compound & symmetry & functional & remark & energy of formation [eV per atom] & experiment \\
\hline
O12 Rh2 Y5 & C2/m & hybrid DFT (HSE06) & - & -2.73 & - \\
Ta1 V5 W6 & Immm & TM & doubtful: it includes the strain energy of another functional's geometry & -0.06 & - \\
Ba3 Ga2 Si4 & C2/m & DFT (LDA) & doubtful: it includes the strain energy of another functional's geometry & -0.47 & - \\
Cu4 Ge1 Se6 Ti1 & Cm & DFT (r2SCAN) & - & -0.49 & - \\
Cr4 Mo1 V4 & Cm & vdW-DF2 & - & -0.07 & - \\
S1 Se7 Sn3 V1 & Cm & rVV10 & - & -0.37 & - \\
Ge1 Hf1 O8 Ti2 & Immm & MACE-MPA-0 (machine-learned potential) & - & -2.93 & - \\
ordered Mg$_{0.4}$Zn$_{0.6}$O & C2 & r²SCAN+D3(BJ)-ATM & - & -2.13 & - \\
Al3 Ga1 Li4 Se8 & I$\bar{4}$m2 & DFT-PBEsol & - & -0.99 & - \\
ferroelectric LiNbO$_3$ & R3c & SevenNet-0+D3(BJ) (machine-learned potential) & - & -2.55 & formation enthalpy -1365.2 kJ/mol (hexagonal, 298 K) \\
O6 Si2 Zr1 & C2/c & hybrid DFT (HSE06) & - & -3.12 & - \\
C16 Ca7 Mg1 & Fmmm & DFT-PBEsol & - & 0.17 & - \\